Formula & Space group & Case & Theory & Remark & Result \\
\hline
amorphous InGaZnO4 & - & 9 non-hydroxyl O atoms (those within 4 Å of the defect) at interstitial H (charge -1; as a hydroxyl; nearest metals Zn at 2.4 Å, Ga at 2.6 Å, In at 2.6 Å, In at 2.9 Å and Zn at 3.2 Å) & r2SCAN meta-GGA & not checked against measurements; a learned potential made the glass; it may ionize in a larger cell; metals trap two of the electrons, and in HSE06 such forms are almost never as stable as charge +1; includes a lasting rearrangement of the glass; without the cell's charged background, about 0.2 eV higher per unit of positive charge & mean O 1s ΔBE (initial state, same atoms, defective minus defect-free) -0.14 eV \\
bare C54 TiSi$_{2}$(001) surface & - & trimethoxy(propyl)silane adsorbed, lateral cell area 1.57 nm², under 10 Pa of gas & transition-state theory on rev-vdW-DF2//r2SCAN+rVV10 & not checked against measurements; a lower, reacted state exists; includes a rearrangement of the surface; the slab has a lower form & log10 of the equilibrium fractional coverage by the intact molecule at 250 °C, ignoring reactions 0.0 \\
HfZrO$_{4}$ (hafnium zirconate) & Pc, monoclinic & substitutional Cu impurity at the Hf site (Cu$_\text{Hf}$), net spin moment: 3 μB for charge +2, 4 μB for charge +1, metastable defect configuration for charge +1 & HSE06 hybrid DFT & the same atoms are lower as another defect; one charge is never the lowest (negative U); the host also self-traps holes; such energies were too low in their lab check & vertical hole photoionization energy of the defect in charge state +2 2.15 eV \\
RuSi (ruthenium monosilicide) & Pm$\bar{3}$m, cubic & Cl interstitial migration, Cl surrounded by 4 Si and 2 Ru at the rate-determining saddle point for three-dimensional diffusion & r2SCAN meta-GGA & - & Bader charge on Cl -1.11 e; Cl Bader volume 12.9 Å3 \\